At the LDA level, RuYK2O6 (Fm-3m) shows an E_f of -2.13 eV/atom.

At the PBEsol level, NiTi2 (I4/mmm) (under biaxial strain of +2.4% in the (001) plane, other dimensions fixed) shows a density of states within about 0.2 eV of the Fermi energy of 0.784 states/eV per atom, a mean Fermi velocity ⟨vF⟩ of 3.333 10⁵ m/s, an E_strained − E_unstrained of 14.96 meV per atom and an average in-plane stress (σxx + σyy)/2 (tensile > 0) of 7.480 GPa.